First-principles data

1. Li2Cd2O3 in R-3m: r2SCAN meta-GGA formation energy from the elements -1.6 eV/atom
2. Rb3InO3 in P21/c: HSE06 hybrid DFT theoretical band gap 3.5 eV
3. Hf2CuAl3 in R-3m, (01-12) surface: r2SCAN meta-GGA surface energy per unit area 2.1 J/m2
4. Cu8Os(BC2N2)(BC4N4)7(CN)N in P1: r2SCAN meta-GGA net spin moment 0.0 μB/atom
5. ZnSe2 in P-421m: HSE06 hybrid DFT net spin moment 0.0 μB/atom
6. Ag6SiO4(SO4) in I41/amd, substitutional iron impurity at the silicon site: r2SCAN, against HSE06's band edges acceptor CTL w.r.t. VBM 0.63 eV, min(E_T − E_V, E_C − E_T) for the deepest defect level 0.28 eV
7. delta-HfN: r2SCANh net spin moment 0.0 μB/atom
8. ordered Mg0.75Zn0.25Te in I-42m: HSE06 hybrid DFT theoretical minimum direct energy gap 2.92 eV, theoretical band gap in the presence of spin-orbit coupling 2.63 eV, mass per unit volume 4.13 g/cm³, decomposition energy (negative if stable) 10 meV/atom
9. SrZnCo(PO4)2 in P-1: r2SCAN+U maximum local magnetic moment 2.60 μ_B, μ_0M_s 0.00 T, energy gain of the FM state over the most stable alternative spin configuration -1 meV per magnetic atom
10. Hf6Ni8Be15 in Fm-3m, (331) surface plane, no spin: DFT (PBEsol) surface energy per unit area 2.7 J/m2
11. pseudobrookite Sc2TiO5: r2SCAN+U volume per atom 13 Å^3/atom
12. open-framework Si (Si24) in Cmcm, substitutional niobium: r2SCAN, against HSE06's band edges donor ionization energy 0.66 eV, acceptor CTL w.r.t. VBM 0.74 eV, min(E_T − E_V, E_C − E_T) for the deepest defect level 0.37 eV
13. ZrNiAl in P-62m, (10-11) surface: r2SCAN meta-GGA CH3 adsorption energy using the regularized-restored SCAN (r²SCAN) functional -0.38 eV
14. Y2ZrO5 in Pnma: PBE0 theoretical minimum direct energy gap 5.46 eV, mass per unit volume 6.19 g/cm³, decomposition energy (negative if stable) 50 meV/atom
15. Cu2MgSnTe4 in I-4, elements: metals: r2SCAN meta-GGA ΔE for the lowest-energy site swap of two unlike atoms 0.10 eV
16. ScNbNi2Sn2 in R3m: r2SCAN meta-GGA mass per unit volume 7.48 g/cm³, decomposition energy (negative if stable) -105 meV/atom, atomization energy per atom 4.96 eV/atom